Calculated properties

PBEsol on r²SCAN+rVV10 geometries predicts that a free-standing (100) film of 8 cation layers cut from anatase (I41/amd) TiO2 (2×1 cell, with 7 H2O taken up on each face per 72 Å² cell) (remark: not checked against measurements; some molecules are loosely bound and turn easily; sensitive to the arrangement of H) has a size of the vacuum-level shift from one face to the other of 0.00 eV.
HSE06 on r²SCAN+rVV10 geometries gives a freestanding (010)-oriented monoclinic Hf0.5Zr0.5O2 (P21/c) thin film with a thickness of 6 cation layers (hafnium and zirconium occupying alternate planes, 1 H2O added to each face of the 27 Å² cell) (remark: not checked against measurements; sensitive to the arrangement of H) a size of the vacuum-level shift from one face to the other of 0.23 eV and an ionisation energy change ΔIE from the bare film (bulk band-edge reference, two-face average) of -1.20 eV.
PBEsol on r²SCAN+rVV10 geometries gives a slab model of the orthorhombic Pca21 HfO2 (010) surface (free-standing, 6 cation layers) (top and bottom surfaces each with 1 adsorbed HF per 26 Å² cell, polar direction c) (remark: not checked against measurements; sensitive to the arrangement of H) a size of the vacuum-level shift from one face to the other of 0.00 eV.
HSE06 on r²SCAN+rVV10 geometries predicts that a free-standing (001) film of 6 cation layers cut from monoclinic (P21/c) ZrO2 (with 1 NH3 taken up on each face per 27 Å² cell) (remark: not checked against measurements; sensitive to the arrangement of H) has a size of the vacuum-level shift from one face to the other of 0.00 eV and an ionisation energy change ΔIE from the bare film (bulk band-edge reference, two-face average) of -1.11 eV.
LDA on r²SCAN+rVV10 geometries predicts that a free-standing θ-Al2O3(100) slab (C2/m) with 6 cation layers (indexing cell 11.8 × 2.9 × 5.6 Å, surface cell 2×1, H2O coverage per face: 1 per 33 Å²) (remark: not checked against measurements; sensitive to the arrangement of H) has a size of the vacuum-level shift from one face to the other of 0.01 eV.